First-principles data

* amorphous In-Ga oxide (In:Ga = 2:1), H that isn't a hydroxyl's at an O vacancy holding one H (charge 0; with one electron trapped on metals): LAK on r2SCAN geometries (remark: not checked against measurements; a learned potential made the glass; such forms are almost never the stable ones; most sites may ionize in a larger cell; some sites aren't minima in HSE06; some sites have a separate and much higher structure than the next lower charge's) average isotropic ¹H hyperfine coupling constant over 6 sites 45 MHz, min a_iso(¹H) over 6 sites 24 MHz, isotropic ¹H HFCC (max. of 6 sites) 96 MHz, variability (1 SD) of the Fermi contact term of the ¹H hyperfine interaction across 6 sites 32 MHz
* a-InGaZnO (In:Ga:Zn = 10:1:1), H atom (neighbours Ga at 1.64 Å (which has 4 O), In at 2.16 Å (5 O); nearest O at 2.61 and 2.66 Å) at an O vacancy holding one H (charge 0; as H on metal; the missing O was bonded to 3 In and 1 Ga; nearest metals Ga at 1.8 Å, In at 2.3 Å, In at 2.5 Å, In at 2.8 Å and In at 3.5 Å): HSE06 on r2SCAN geometries (remark: not checked against measurements; a learned potential made the glass; it may ionize in a larger cell; this form is never the stable one in HSE06) A_iso(¹H) 19.7 MHz, principal value of A(¹H) with the smallest magnitude 16.9 MHz, ¹H HFCC (intermediate-magnitude principal component) 17.7 MHz, largest-magnitude principal value of the ¹H hyperfine tensor 24.6 MHz
* amorphous InGaZnO4 of low density (4.75 g/cm³), H atom (neighbours Ga at 1.60 Å (which has 3 O), In at 2.33 Å (4 O); nearest O at 2.74 and 2.78 Å) at an O vacancy holding one H (charge 0; as H on metal; the missing O was bonded to 2 In and 1 Ga; nearest metals Ga at 1.8 Å, In at 2.3 Å, Zn at 2.9 Å, In at 3.0 Å and Ga at 3.1 Å): HSE06 on r2SCAN geometries (remark: not checked against measurements; a learned potential made the glass; this form is never the stable one in HSE06) A_iso(¹H) 6.1 MHz, principal value of A(¹H) with the smallest magnitude 4.0 MHz, ¹H HFCC (intermediate-magnitude principal component) 4.4 MHz, largest-magnitude principal value of the ¹H hyperfine tensor 10.0 MHz
* amorphous In-Ga-Zn oxide (In:Ga:Zn = 2:1:2), H that isn't a hydroxyl's at an O vacancy holding one H (charge 0; with one electron trapped on metals): r2SCAN (remark: not checked against measurements; a learned potential made the glass; such forms are almost never the stable ones; some sites may ionize in a larger cell; some sites have a separate and much higher structure than the next lower charge's) average isotropic ¹H hyperfine coupling constant over 12 sites 51 MHz, min a_iso(¹H) over 12 sites -3.0 MHz, isotropic ¹H HFCC (max. of 12 sites) 114 MHz, variability (1 SD) of the Fermi contact term of the ¹H hyperfine interaction across 12 sites 41 MHz
* amorphous In-Ga-Zn oxide (In:Ga:Zn = 2:3:1), H atom (neighbours Ga at 1.57 Å (which has 3 O); nearest O at 2.49 and 2.64 Å) at an O vacancy with one H 6.0 Å away (charge 0; as H on metal; the missing O was bonded to 1 In and 2 Ga; the metals nearest to the vacant site are In at 2.0 Å, Zn at 2.2 Å, Ga at 2.5 Å, Ga at 3.0 Å and In at 3.1 Å): LAK on r2SCAN geometries (remark: not checked against measurements; a learned potential made the glass; this form is never the stable one in HSE06) A_iso(¹H) 3.7 MHz, principal value of A(¹H) with the smallest magnitude 2.9 MHz, ¹H HFCC (intermediate-magnitude principal component) 3.1 MHz, largest-magnitude principal value of the ¹H hyperfine tensor 5.1 MHz
* a-InGaZnO (In:Ga:Zn = 1:1:2), H atom (neighbours Ga at 1.66 Å (which has 4 O), In at 2.17 Å (4 O); nearest O at 2.38 and 2.51 Å) at an O vacancy with one H 2.2 Å away (charge 0; as H on metal; the missing O was bonded to 2 Ga and 1 Zn; the metals nearest to the vacant site are Ga at 1.9 Å, Zn at 2.5 Å, Ga at 2.7 Å, Zn at 3.1 Å and Zn at 3.2 Å): r2SCAN (remark: not checked against measurements; a learned potential made the glass; this form is never the stable one in HSE06) A_iso(¹H) 17.4 MHz, principal value of A(¹H) with the smallest magnitude 15.6 MHz, ¹H HFCC (intermediate-magnitude principal component) 15.7 MHz, largest-magnitude principal value of the ¹H hyperfine tensor 21.0 MHz